## chlorine atom replacing oxygen in a free-standing SnO monolayer
rev-vdW-DF2 results
remark: the same atoms are lower as another defect; not checked against measurements
formation energy when neutral (from Cl2 gas and O2 gas): 2.70 eV

## titanium monosilicide [No. 62], freestanding 0.18 nm (010) film, 1 monolayer
r2SCAN results
remark: not checked against measurements; partly reconstructed from the ideal cut; magnetic here, unlike the bulk, perhaps spuriously
formation energy per atom relative to the parent bulk crystal at 0 K: 2.205 eV per atom
effective surface energy γ_eff at 0 K (excess energy per nominal area): 2.17 J/m2

## originally adsorbate-free Si(100) with buckled dimer rows in p(2×2) order, with 3.4 Br nm⁻² added by adsorption, reaction HBr(g) → Br(surface) + 1/2 H2(g), periodic surface cell, 1.18 nm² in area
HSE06//r2SCAN+rVV10 results
remark: r2SCAN+rVV10 missed its lab check on metals
mean reaction energy between zero coverage and this coverage: -1.75 eV

## reaction MoCp(NO)* → Mo(NO)* + (Cp)* on Mo(321)
harmonic transition-state theory on optB88-vdW//rev-vdW-DF2 results
remark: the same calculation in rev-vdW-DF2 missed its lab check on barriers; a ligand is bound by another atom than usual; DFT didn't follow the whole path
log10 of the reverse rate coefficient in s⁻¹ per surface site at 300 °C, for unit coverages of the reacting species: 2.6

## α-cristobalite SiO2(101) with 4.9 Q³ silanols per nm², reaction O-H* + Ru(EtCp)2 → O-Ru(EtCp)* + EtCpH (Ru(EtCp)2 = bis(ethylcyclopentadienyl)ruthenium) at a full inhibitor layer of (dimethylamino)trimethylsilane (bound by SiMe3(NMe2) + H* → SiC3H9* + C2H7N; 2.5 per nm²), less one molecule per cell,, 1.63 nm² of surface per supercell
rev-vdW-DF2//r2SCAN+rVV10 results
remark: not checked against measurements; from a constrained structure, not a true saddle
apparent activation energy relative to the separated reactants: 1.67 eV
barrier height measured from the adsorbed state: 2.41 eV

## gas-phase reaction La(OEt)3 + H2O → La(OH)(OEt)2 + EtOH
r2SCAN-D4//PBE0-D3(BJ) results
remark: not checked against measurements
ΔrH(298 K): 7.9 kJ/mol

## clean Al(111), Cl atom (bonded to Al of the surface; Cl-surface Al 2.09 Å) of the adsorbed product of the step MoO2Cl* → MoO2* + Cl* (earlier: MoO2Cl2 dissociates at its bond to Cl), adsorbate coverage of 0.91 per nm²
r2SCAN ΔSCF on r2SCAN+rVV10 geometries results
remark: not checked against measurements; the product may have lower forms
Cl 2p3/2 binding energy shift relative to Cl bonded to Mo in gas-phase MoO2Cl2 (work function of the adsorbate-free surface added): -3.25 eV
initial-state part of BE(Cl 2p3/2) + Φ(adsorbate-free surface) − BE(2p3/2 of Mo-bonded Cl in MoO2Cl2 gas): -1.72 eV
final-state term of ΔBE(Cl 2p3/2) vs. Cl bonded to Mo in gas-phase MoO2Cl2, after adding the work function Φ of the adsorbate-free surface: -1.53 eV

## RuO4 adsorbed on β-Si3N4(0001) with 6.0 OH and 6.0 NH per nm², coverage 0.67 per nm², intact
RPBE-D3//r2SCAN+rVV10 results
remark: not checked against measurements; the surface is metastable, as it has a lower form
E_slab+ads − E_slab − E_ads,free: -0.44 eV